Computed values

With transition-state theory on r2SCAN+rVV10, we obtain for the reaction [C6H12BO2]* + Ru(EtCp)2 → EtCp* + [C6H12BO2]Ru(EtCp)* (Ru(EtCp)2 = bis(ethylcyclopentadienyl)ruthenium) at a full inhibitor layer of pinacolborane (bound by HBpin → BC6H12O2* + ½ H2; 2.5 per nm²) on clean Ru(0001) (lateral cell area 1.57 nm², under 10 Pa of gas) (remark: not checked against measurements; from a constrained structure, not a true saddle; with estimated vibrations) a log10 of the prefactor of the reaction from the adsorbed state in s⁻¹ (250 °C) of 12.8 and a log10 of the rate constant of the reaction from the adsorbed state in s⁻¹ (250 °C) of -43.8.
With transition-state theory on r2SCAN+rVV10, we obtain for the reaction Ru(tmm)(CO)3 → Ru(CO)3* + tmm* (Ru(tmm)(CO)3 = tricarbonyl(trimethylenemethane)ruthenium) at a full inhibitor layer of aniline (bound by aniline → C6H6N* + ½ H2; 3.7 per nm²) on clean Cu(110) (lateral cell area 1.08 nm², under 10 Pa of gas) (remark: not checked against measurements; a surface atom is drawn up, over an unknown barrier; from a constrained structure, not a true saddle; with estimated vibrations) a log10 of the prefactor of the reaction from the adsorbed state in s⁻¹ (250 °C) of 12.5 and a log10 of the rate constant of the reaction from the adsorbed state in s⁻¹ (250 °C) of -30.4.